Calculated properties

a (20-1)-oriented ScIrMo<sub>2</sub>O<sub>8</sub> surface in #12 (on: cation) was studied in r²SCAN+U, where its E<sub>ads</sub>(CO) on a metal or metalloid ion equals -2.67 eV, its E<sub>ads</sub>(H<sub>2</sub>O) on a metal or metalloid ion equals -1.39 eV and its ΔΔE_ads(CO − H<sub>2</sub>O) at a metal/metalloid ion site equals -1.27 eV.
a (0001)-oriented ilmenite-type CuVO<sub>3</sub> surface in #148 (on: cation) was studied in r²SCAN+U, where its E<sub>ads</sub>(CO) on a metal or metalloid ion equals -1.31 eV, its E<sub>ads</sub>(H<sub>2</sub>O) on a metal or metalloid ion equals -0.68 eV and its ΔΔE_ads(CO − H<sub>2</sub>O) at a metal/metalloid ion site equals -0.63 eV.
The (110) surface of FeVSi2O6 in P21/c (on: cation) was studied in r²SCAN+U, where its E<sub>ads</sub>(CO) on a metal or metalloid ion equals -1.26 eV, its E<sub>ads</sub>(H<sub>2</sub>O) on a metal or metalloid ion equals -1.21 eV and its ΔΔE_ads(CO − H<sub>2</sub>O) at a metal/metalloid ion site equals -0.05 eV.
Within r²SCAN+U, a (110)-oriented MgFeGe<sub>2</sub>O<sub>6</sub> surface in #15 is found to have an E<sub>ads</sub>(CO) on a metal or metalloid ion of -0.62 eV.
a (01-2)-oriented CuSc<sub>2</sub>Ti<sub>5</sub>O<sub>14</sub> surface in #2 (on: cation) was studied in r²SCAN+U, where its E<sub>ads</sub>(CO) on a metal or metalloid ion equals -0.59 eV.
Within r²SCAN+U, a (100)-oriented Cu<sub>2</sub>NiTi<sub>3</sub>O<sub>8</sub> surface in #212 (on: cation) is found to have an E<sub>ads</sub>(CO) on a metal or metalloid ion of -0.91 eV.
Within r²SCAN+U, a (010)-oriented Cu<sub>3</sub>Ni<sub>2</sub>SbO<sub>6</sub> surface in #12 (on: cation) is found to have an E<sub>ads</sub>(CO) on a metal or metalloid ion of -0.69 eV.
a (010)-oriented NaLi<sub>4</sub>CuCo<sub>3</sub>Si<sub>3</sub>O<sub>12</sub> surface in #7 (on: cation) was studied in r²SCAN+U, where its E<sub>ads</sub>(CO) on a metal or metalloid ion equals -1.51 eV, its E<sub>ads</sub>(H<sub>2</sub>O) on a metal or metalloid ion equals -0.76 eV and its ΔΔE_ads(CO − H<sub>2</sub>O) at a metal/metalloid ion site equals -0.75 eV.
Within r²SCAN+U, a (010)-oriented vanadium monoxide surface in #59 (on: cation) is found to have an E<sub>ads</sub>(CO) on a metal or metalloid ion of -1.25 eV, an E<sub>ads</sub>(H<sub>2</sub>O) on a metal or metalloid ion of -0.68 eV and a ΔΔE_ads(CO − H<sub>2</sub>O) at a metal/metalloid ion site of -0.58 eV.
a (100)-oriented FeTi<sub>2</sub>VO<sub>6</sub> surface in #1 (on: cation) was studied in r²SCAN+U, where its E<sub>ads</sub>(CO) on a metal or metalloid ion equals -1.10 eV.
a (010)-oriented Mg<sub>3</sub>RuW<sub>4</sub>O<sub>16</sub> surface in #13 (on: cation) was studied in r²SCAN+U, where its E<sub>ads</sub>(CO) on a metal or metalloid ion equals -2.74 eV, its E<sub>ads</sub>(H<sub>2</sub>O) on a metal or metalloid ion equals -1.35 eV and its ΔΔE_ads(CO − H<sub>2</sub>O) at a metal/metalloid ion site equals -1.40 eV.
The (010) surface of Cu2Mo4O13 in P-1 (on: cation) was studied in r2SCAN, where its E<sub>ads</sub>(CO) on a metal or metalloid ion equals -0.76 eV, its E<sub>ads</sub>(H<sub>2</sub>O) on a metal or metalloid ion equals -0.76 eV and its ΔΔE_ads(CO − H<sub>2</sub>O) at a metal/metalloid ion site equals 0.00 eV.
Within r²SCAN+U, a (001)-oriented CuScTi<sub>10</sub>O<sub>22</sub> surface in #12 (on: cation) is found to have an E<sub>ads</sub>(CO) on a metal or metalloid ion of -1.42 eV, an E<sub>ads</sub>(H<sub>2</sub>O) on a metal or metalloid ion of -0.78 eV and a ΔΔE_ads(CO − H<sub>2</sub>O) at a metal/metalloid ion site of -0.64 eV.
Within r2SCAN, a (010)-oriented Cu<sub>2</sub>WO<sub>4</sub> surface in #13 (on: cation) is found to have an E<sub>ads</sub>(CO) on a metal or metalloid ion of -1.56 eV, an E<sub>ads</sub>(H<sub>2</sub>O) on a metal or metalloid ion of -1.18 eV and a ΔΔE_ads(CO − H<sub>2</sub>O) at a metal/metalloid ion site of -0.38 eV.
a (13-1)-oriented Cu<sub>3</sub>Ga<sub>2</sub>IrO<sub>6</sub> surface in #12 (on: cation) was studied in r2SCAN, where its E<sub>ads</sub>(CO) on a metal or metalloid ion equals -2.96 eV, its E<sub>ads</sub>(H<sub>2</sub>O) on a metal or metalloid ion equals -1.35 eV and its ΔΔE_ads(CO − H<sub>2</sub>O) at a metal/metalloid ion site equals -1.61 eV.
The (01-12) surface of Rh2(SO4)3 in R-3 (on: cation) was studied in r2SCAN, where its E<sub>ads</sub>(CO) on a metal or metalloid ion equals -2.17 eV, its E<sub>ads</sub>(H<sub>2</sub>O) on a metal or metalloid ion equals -2.01 eV and its ΔΔE_ads(CO − H<sub>2</sub>O) at a metal/metalloid ion site equals -0.17 eV.